DFT results

- Sb substituting for Si at the (131) twin boundary in C54 TiSi2, substituting on the most compressed Si site, one solute atom per 0.73 nm², with a the shortest axis and c the longest: r2SCAN (remark: not checked against measurements) solute segregation energy, referenced to a substitutional site in bulk TiSi₂ (negative values favour segregation) 0.34 eV
- Cl substituting for Si at the coincidence interface of C54 TiSi2(001) with Ti-terminated TiN(111), substituting for Si 3.3 Å from the interface plane, one solute atom per 1.38 nm², matched at 7:19 surface cells, rotated by 4.2°, TiN strained by -3.1% and -3.6%, with a the shortest axis and c the longest: r2SCAN (remark: not checked against measurements; an idealized interface, with no sites tried inside the TiN; may not be fully relaxed; the host has moments that may be an artifact; the interface was relaxed in a higher electronic state) solute segregation energy, referenced to a substitutional site in bulk TiSi₂ (negative values favour segregation) -0.90 eV